compound, symmetry, system, functional, remark, result
hexagonal boron nitride, -, "oxygen–vacancy defect pair (O_N–V_B), at the measured lattice, charge -1, C2v symmetry, atom: the defect's O, with 2 B as neighbours", r²SCAN, -, Einstein frequency along the stiffest axis (all other atoms fixed) 985 cm^-1; Einstein wavenumber along the intermediate principal axis (all other atoms fixed) 689 cm^-1; Einstein-oscillator wavenumber ν̃_E for one atom vibrating along its axis of smallest force constant in an otherwise rigid lattice 272 cm^-1
TiN(001)/HfO2(010)/TiN(001) heterostructure with HfO2 in the monoclinic phase, -, O atom (bonded to 1 Si at 1.68 Å and 2 Hf at 2.15 to 2.31 Å; bonded to the added Si; 2.1 Å into the monoclinic HfO2(010) from the electrode's outer plane) at Si on Ti's site (0.5 Å outside the electrode's outer plane) in a stack, LAK ΔSCF on r2SCAN geometries, "atoms' shifts narrowly missed their lab check; one small model of the interface; the stack has a lower, rebuilt form; the oxide's binding energies are probably too high", Fermi-level-referenced O 1s binding energy (calibrated with one measured line) 531.46 eV
amorphous In2O3, -, "In atom (bonded to 6 O; 2.68 Å from the defect) at interstitial H (charge +1; as a hydroxyl; nearest metals In at 2.6 Å, In at 2.6 Å, In at 2.6 Å, In at 2.7 Å and In at 2.8 Å)", HSE06 on r2SCAN geometries, "such values missed their lab check, which had only other elements; a learned potential made the glass", C_Q (e²qQ/h) of ¹¹⁵In -268 MHz
amorphous ternary oxide containing indium and zinc in a mole ratio of 1 to 2, -, "In atom (with a share of the trapped electrons; neighbours O at 2.11, 2.21, 2.29 and 2.35 Å; nearest metal Zn at 2.64 Å; 1.54 Å from the defect) at an O vacancy (charge 0; the missing O was bonded to 2 In and 2 Zn; nearest metals In at 1.5 Å, Zn at 1.9 Å, Zn at 2.4 Å, In at 2.5 Å and Zn at 2.9 Å)", r²SCAN, not checked against measurements; a learned potential made the glass; includes a lasting rearrangement of the glass; with the core hole its sign may differ, "In 1s BE shift (initial state only) vs. mean In BE of the defect-free film 0.27 eV; In 1s binding energy shift in the initial-state approximation, relative to the same atom without the defect 0.46 eV"
"OH/H-terminated Ge(100)-(2×1) (one of each per dimer, all OH on one side of the row)", -, "etch step (*Ge)2(*GeH)Ge(OH) + H2O(g) + H2O(g) → (*Ge)(*GeH)Ge(OH)2 + *GeH + H2O(g) (H2O breaking the Ge-Ge back bond, with a second H2O as the proton's relay), at the Ge initially bonded to O at 1.80 Å and to Ge at 2.44, 2.45 and 2.52 Å, breaking its 2.45 Å bond, 1.28 nm² cell", rev-vdW-DF2//r2SCAN+rVV10, r2SCAN+rVV10 missed its lab check on barriers, intrinsic activation barrier (referenced to the adsorbed reactants) 1.86 eV; transition-state energy minus the sum of the isolated reactant energies 0.48 eV; reverse barrier height measured from the adsorbed product state 0.73 eV
α-cristobalite SiO2(101) surface with 4.9 single silanol groups/nm², -, "reaction In-O-H* + SiMe3(NMe2) → In-O-SiMe3* + HNMe2 (next cycle's ligand exchange; following O-H* + InMe3 → O-InMe2* + CH4 and then O-InMe2* + H2O → O-InMe(OH)* + CH4 and then O-InMe(OH)* + H2O → O-In(OH)2* + CH4; the grafted In is bonded to one O and one OH of the surface), simulation box cross-sectional area: 1.63 nm2", r2SCAN+rVV10, the saddle covers only a later part of the step; the starting surface has a lower form; so low a frequency is only rough, lower bound for the imaginary frequency ν‡ at the saddle point 136 cm^-1
OsAl, Pm-3m, I bound to the Al vacancy, RPBE on rescaled r2SCAN geometries, "not checked against measurements; the lowest interstitial has a host atom off its site, which may take a high barrier to reach; the small cell strains the interstitial, raising its energy; the lone vacancy reconstructs, with one Os atom moved from its own site to a site of Al", log₁₀(N_vac/N_host) for a trapped I fraction of 0.5 at T = 100 °C -107.0; log₁₀(N_vac/N_host) for a trapped I fraction of 0.5 at T = 400 °C -58.6; log₁₀(N_vac/N_host) for a trapped I fraction of 0.5 at T = 800 °C -36.1
GeTe (germanium(II) telluride), R3m, "polar rhombohedral structure, in biaxial tension in (0001), equal strains in the plane, free along its normal", r²SCAN, -, energy relative to the unstrained crystal at 0.8% in-plane biaxial strain 1.1 meV/atom; energy relative to the unstrained crystal at 2% in-plane biaxial strain 6.3 meV/atom